Calculated properties

With PBEsol + spin-orbit coupling, we obtain for TaFeP (Pnma) an electron–phonon coupling constant λ of 0.14, a proportion of the total e-ph coupling strength λ carried by the three lowest-lying branches of 10 %, a SC transition temperature (Tc) of 0.00 K, an anisotropic superconducting transition temperature of 0.00 K, a phonon-enhanced Sommerfeld coefficient of 2.0 mJ/(K² mol of formula units) and a N(EF) for both spins of 0.25 per eV per atom.
Calculations on electrons in Cu2HgSiS4 (I-42m) with r2SCAN + spin-orbit coupling (remark: The undoped crystal's own electrons and holes change the coefficient by 10 μV/K or more up to 10¹⁸ per cm³ at 900 K, and the second set's often at heavier doping and lower temperature too. Those values hang on the gap, and on giving electrons and holes the same relaxation time. r2SCAN usually makes a gap too narrow. HSE06 gives these bands a gap of 1.56 eV) yield a (S²σ/τ)_max at T = 300 K subject to abs(S) ≥ 100 μV/K of 1.7 ×10¹⁰ W/(m K² s) and a (S²σ/τ)_max at T = 600 K subject to abs(S) ≥ 100 μV/K of 7.3 ×10¹⁰ W/(m K² s).
Calculations on Pt2Sn3 (P6_3/mmc) (evaluated at temperature T = 300 K) with DFT (r2SCAN) yield a percentage ratio of third-order to harmonic forces under classical thermal sampling of 22, a percentage of the inverse lifetime of heat-carrying phonons due to four-phonon collisions of 14 and a percentage of lattice thermal conductivity from wave-like tunnelling of 6.
With HSE06 + spin-orbit coupling, we obtain for holes in IrBiAs (P2_1/c) a thermopower S with 1e+18 carriers/cm³ at 600 K of 186 μV K⁻¹, a thermopower S with 1e+19 carriers/cm³ at 600 K of 360 μV K⁻¹, a thermopower S with 1e+20 carriers/cm³ at 600 K of 199 μV K⁻¹ and a thermopower S with 1e+21 carriers/cm³ at 600 K of 74 μV K⁻¹.